Simulation summary

HSE06 + one-dimensional multiphonon theory run on monoclinic ZrO2, carbon interstitial, M_tot = 1 μ_B at q = +3, M_tot = 0 μ_B at q = +2, metastable state at q = +2 (remark: one charge is never the lowest (negative U); other routes probably dominate; near or past the s-wave limit, so it only shows fast capture; such values missed their lab check badly, and real capture can be far faster) finished: direct nonradiative multiphonon electron capture cross section at T = 450 K, initial charge state +3 = 5.4e-15 cm²
ωB97M-V/SMD//B3LYP-D4 run on second transition state in the aqueous oxidation of the Si-C bond of Si(OH)F2-CH3 (a cluster model of a low-k organosilicate) by HO2⁻, 3 further explicit waters, etchant at 1 mol/L, multistep oxidation; at this point: C-O forms, Si-C breaks and O-O breaks (remark: probably too high, as this functional overestimates saddles with a long O-O bond) finished: Si–C(leaving group) Wiberg bond index = 0.42, IAO net charge q(Si) of the central atom = 1.92 e, leaving C atom charge (IAO) = -0.75 e
r²SCAN ΔSCF on r²SCAN+rVV10 geometries run on pristine p(2×2)-reconstructed Ge(100) with buckled dimers, C atom (bonded to 3 C) of intact adsorbed Pt(MeCp)Me3, at a coverage of 0.78/nm² (remark: its lab check passed, but had no case like this; partly dissociated, with a bond stretched by over 18%; at best metastable, as a reacted form is lower; less sure, as electrons probably drifted into a level that the hole pulls down) finished: C 1s core ionization energy (relative to the vacuum level of the surface with no adsorbate, calibrated using one experimental peak) = 289.28 eV
HSE06 on r²SCAN geometries run on ZnO:Ce (P63mc, [Ce] = 1.2×10²¹ cm⁻³, 2.78% of Zn sites), neutral-dopant supercell, cell held at the pristine r2SCAN lattice, mirror-only site symmetry, spin-orbit coupling omitted (remark: this method missed its lab check; another form is close in energy, and other methods may prefer it) finished: optical bandgap increase with EF raised rigidly in the undoped host bands to give the same electron count = 1.320 eV, optical effective mass of the undoped host in the rigid-band approximation at the same electron concentration = 0.447 mₑ, unscreened plasma energy of the undoped host in the rigid-band approximation at the same electron concentration = 1.90 eV
r²SCAN+rVV10 run on bare molybdenum (110) substrate, loss peak (mostly the symmetric stretch of H bonded to Mo and Si; the higher in wavenumber of 2 such) in the infrared difference spectrum (after less before, reacting groups only, field normal to the surface, 20 cm-1 line width) of the step SiH2Cl* → SiH2* + Cl* (earlier: SiH2Cl2 dissociates at its bond to Cl), simulation cell of 1.1 nm² (remark: such values missed their lab check in r2SCAN+rVV10; the product may have lower forms) finished: harmonic frequency ω = 1544 cm^-1
HSE06-D3(BJ)//r²SCAN+rVV10 run on Si0.5Ge0.5(100)-2×1 with one F saturating the dangling bond of each dimer atom, etch step (*Ge)(*Si)SiF2 + F2(g) → (*Ge)SiF3 + *SiF (F2 breaking the Si-Si back bond; once the site has reacted with 1 F2), at the Si whose 2.34 Å bond ruptures, initially bound to F at 1.59 and 1.59 Å, Si at 2.34 Å and Ge at 2.38 Å, lateral cell area 1.22 nm² (remark: not checked against measurements; one random arrangement of the alloy) finished: reactant adsorption energy (negative if bound) = -0.01 eV, energy change on forming the product from the separated reactants = -7.31 eV, ΔEr for the best of the sites examined (separated reactants to product) = -7.55 eV
r²SCAN on r²SCAN+rVV10 geometries run on α-cristobalite SiO2(101) surface with 4.9 single silanol groups per nm², surface O atom (bonded to Si, and to Sb of the adsorbate; 0.3 Å below the adsorbate-free surface's top heavy atom) beside the adsorbed product of the step O-Sb(OEt)2* + H2S → O-Sb(OEt)(SH)* + EtOH (earlier: Sb(OEt)3 binds at O-H and loses OEt as EtOH), at a coverage of 0.61/nm² (remark: the product may have lower forms; less sure, as electrons probably drifted into a level that the hole pulls down) finished: Bader charge of O with the core hole (hole charge included) = -0.85 e
r²SCAN ΔSCF on r²SCAN+rVV10 geometries run on hydroxylated α-Al2O3(1-102), with 4.1 terminal OH and 4.1 bridging OH per nm², O atom (in C5H7O2; bonded to C, and to Al of the surface; accepting an H bond from O; O-C 1.28 Å, O-surface Al 1.99 Å) of reacted acetylacetone (enol) (split into C5H7O2 (on Al) and H (on O)), coverage 0.82 per nm² (remark: other products may be lower) finished: O 1s core ionization energy (relative to the vacuum level of the surface with no adsorbate, calibrated using one experimental peak) = 537.31 eV, O 1s core-level shift with respect to the substrate line = 1.49 eV, O 1s BE shift from the substrate line (initial-state part only) = 1.65 eV, screening component of the substrate-referenced oxygen 1s binding-energy shift = -0.16 eV
harmonic transition-state theory on optB88-vdW//rev-vdW-DF2 run on IrH(PF3)4(ads) → Ir(PF3)4(ads) + H(ads) on Ir(111) at a PF3 precoverage of 1.9 nm⁻², A = 1.61 nm² (remark: the same calculation in rev-vdW-DF2 missed its lab check on clean surfaces' barriers; an adsorbed state may be short-lived; only a state on top of the layer, and a chemisorbed one may have been missed; no saddle, as the path falls straight to the products; may be too fast, as any rise to the separated fragments isn't counted; further bonds break past the saddle) finished: decadic logarithm of the forward rate coefficient in s⁻¹ at 200 °C = 9.0, decadic logarithm of the forward rate coefficient in s⁻¹ at 300 °C = 9.4, decadic logarithm of the forward rate coefficient in s⁻¹ at 400 °C = 9.6
ωB97M-V/SMD//B3LYP-D4 run on the aqueous cleavage of the Si-O bond of Si(CH2CH2CF3)(OH)2-OSiH3 (a cluster model of a low-k film or a silane's monolayer) by HF with H3O⁺, 3 further explicit waters, etchant at 1 mol/L, its parts already together, an alternative to the lowest path found, associative path (remark: this method missed its lab check) finished: largest free energy barrier at 25 °C measured from the reactants or any preceding minimum = 71.3 kJ mol⁻¹
LC-ωPBE-D3(BJ)/SMD//B3LYP-D4 run on rupture of the Si–N bond of Si(CH3)(NH2)2-NHSiH3 (a molecular model of SiCN) in water on attack by HO2⁻ (whose O–O linkage stays intact), 1 M etchant, 3 more waters treated explicitly, associative channel, distinct from the lowest-lying path found (remark: this method missed its lab check; ωB97M-V's Si-N barriers are far below those from measured etch rates) finished: largest free energy barrier at 25 °C measured from the reactants or any preceding minimum = 67.2 kJ mol⁻¹
B3LYP-D4/C-PCM run on the first transition state in the aqueous cleavage of the Ga-O bond of GaCl2(H2O)-OGa(OH)2(H2O) (a cluster model of Ga2O3) by H3PO4, 3 further explicit waters, etchant at 1 mol/L, a path on which the metal first binds the new group; at this point: Ga-O forms finished: internuclear distance of the scissile Ga–O bond to the leaving group = 1.904 Å, unsigned wavenumber of the imaginary mode = 94 cm^-1, Ga···O distance for the bond being formed = 2.546 Å, attack angle relative to the bond to the leaving group = 71 °